First-principles data

1. sodium nitrite (NaNO2) [Imm2], (100) slab, 7.1 Å film: r2SCAN nearest-neighbor distance averaged over all atoms 1.535 Å, slab thickness between the outermost nuclei 5.323 Å, minimum distance between any two atoms 1.264 Å
2. As1 Co2 Sb1 [Cm], (010) slab, 5.5 Å film: PBEsol nearest-neighbor distance averaged over all atoms 2.312 Å, slab thickness between the outermost nuclei 3.769 Å, minimum distance between any two atoms 2.223 Å
3. anti-K2NiF4-type Ca4P2O, (100) slab, 11.3 Å film: r2SCAN nearest-neighbor distance averaged over all atoms 2.509 Å, slab thickness between the outermost nuclei 9.457 Å, minimum distance between any two atoms 2.243 Å
4. intermetallic AgCu2Sn [Pmn2_1], (100) slab, 8.9 Å film: PBEsol nearest-neighbor distance averaged over all atoms 2.655 Å, slab thickness between the outermost nuclei 6.927 Å, minimum distance between any two atoms 2.597 Å